According to HSE06, substitutional Pb (PbSi) in c-Si has a nearest-neighbour Pb–Si distance, charge state 0 of 2.56 angstrom and a Pb displacement from the ideal lattice site, charge state 0 of 0.04 angstrom.

According to HSE06 on r²SCAN geometries, an O atom (bonded to 1 In, 1 Ga and 2 Zn; 2.95 Å from the defect) at interstitial H (charge -1; as H on metal; nearest metals Ga at 1.7 Å, Zn at 1.8 Å, Ga at 3.1 Å, In at 3.4 Å and In at 3.5 Å) in low-density non-crystalline InGaZnO<sub>4</sub> (mass density 4.75 g/cm³) (remark: such values missed their lab check; a learned potential made the glass; usually not the lowest form at this charge) has a ¹⁷O quadrupole coupling C_Q (eQV_zz/h) of 2.65 MHz.

At the r²SCAN+rVV10 level, In-substituted m-phase Hf<sub>0.5</sub>Zr<sub>0.5</sub>O<sub>2</sub> (P21/c) with an In cation fraction of 18.8% and a compensating O-vacancy fraction of 4.69% (unstressed, disorder represented by a single Hf<sub>13</sub>Zr<sub>13</sub>In<sub>6</sub>O<sub>61</sub> quasirandom cell) (remark: not checked against measurements) shows an average high-frequency dielectric constant ε<sub>∞</sub> of 4.56.

According to HSE06 on r²SCAN geometries, a Ga atom (neighbours O at 1.83, 1.84, 1.85 and 1.89 Å; nearest metal Zn at 3.00 Å; 3.2 Å from the defect) at interstitial H (charge 0; as H on metal; nearest metals Zn at 1.7 Å, Zn at 1.8 Å, Ga at 3.2 Å, Ga at 3.3 Å and Ga at 3.3 Å) in amorphous Ga-Zn-O with Ga:Zn = 1:1 (remark: a learned potential made the glass; the structure isn't a minimum in HSE06; this form is never the stable one in HSE06) has a s-orbital spin population in the atom's PAW sphere of -0.001 electrons, an α minus β p-electron population in the atom's PAW sphere of -0.001 electrons and a l = 2 spin population in the atom's PAW augmentation sphere of 0.001 electrons.

At the HISS level, interstitial hydrogen near the Si<sub>3</sub>N<sub>4</sub>/Si(111) heterointerface (3.3 Å into the amorphous Si3N4 from interface 1, bonded to 1 N at charge +1, bonded to 1 Si at charge -1, Fermi level at the VBM of Si, against H2 molecules) (remark: one site in one model; not checked against measurements) shows a formation energy of the defect with charge q = +1 of -0.50 eV and a formation energy of the defect with charge q = -1 of 2.30 eV.

According to ωB97M-V//ωB97X-D3(BJ), the ZrHCl<sub>2</sub>⁺ + Cl + 2e⁻ channel in electron ionization of gaseous ZrHCl<sub>3</sub> (remark: not checked against measurements) has a 0 K thermochemical limit for the reaction of 12.73 eV.

At the PBE0-D3(BJ)//ωB97X-D3(BJ) level, the gas-phase dissociative electron attachment e⁻ + Si(OMe)3(O2CH) → Si(OMe)2(O2CH)⁻ (rearranged) + OCH3 (remark: not checked against measurements) shows a 0 K thermochemical limit for the reaction of 3.05 eV.

At the PW6B95-D3(BJ)//ωB97X-D3(BJ) level, the reaction of ZnCl<sub>2</sub> with N<sub>2</sub>H<sub>4</sub> to form Zn(NH<sub>2</sub>NH)Cl and HCl in the gas phase shows an enthalpy change from reactants to products at 298 K of 113.4 kJ mol⁻¹.

At the r²SCAN level, one impact of a neutral 8 eV He atom on clean W(100) surface (incident along the normal, on a line that passes 1.36 Å from W at the top and 1.23 Å from W 1.5 Å below the top, slab at 0 K, at the moment of the greatest force on the projectile) (remark: not checked against measurements; one trajectory, not a mean) shows a potential energy V (zero for the slab at rest with the projectile far away) of 6.41 eV.

According to transition-state theory on rev-vdW-DF2//r²SCAN+rVV10, (cyclopentadienyl)tris(dimethylamido)hafnium adsorbed on a full inhibitor layer of hexanethiol (bound by HexSH → C6H13S* + ½ H2; 5.7 per nm²), less one molecule per cell, on bare Ru(0001) (1.57 nm² cell, gas at 10 Pa) (remark: not checked against measurements; with estimated vibrations) has a log10 of the fractional coverage of physisorbed or chemisorbed intact molecules in equilibrium with the gas at 250 °C, not counting reactions of -9.9.

At the RPA@PBEsol//r²SCAN+rVV10 level, atomic O adsorbed on bare anatase TiO2(101) (surface coverage 0.86 /nm²) (remark: not checked against measurements) shows a ΔE<sub>ads</sub> (negative means binding) of -1.72 eV.

According to r²SCAN, a Zn atom (bonded to 4 O; 2.71 Å from the defect) at interstitial H (charge -1; as a hydroxyl; nearest metals Zn at 2.4 Å, Zn at 2.6 Å, Zn at 2.7 Å, Zn at 2.7 Å and Zn at 2.9 Å) in amorphous In-Zn-O with In:Zn = 1:1 (remark: not checked against measurements; a learned potential made the glass; it may ionize in a larger cell; metals trap two of the electrons, and in HSE06 such forms are almost never as stable as charge +1; includes a lasting rearrangement of the glass; without the cell's charged background, about 0.2 eV higher per unit of positive charge; with the core hole its sign may differ) has an initial-state contribution to the Zn 1s binding energy shift from the average over Zn atoms in the defect-free film of -0.03 eV and a ΔE<sub>B</sub>(Zn 1s, initial state) with respect to the same site in the defect-free cell of -0.08 eV.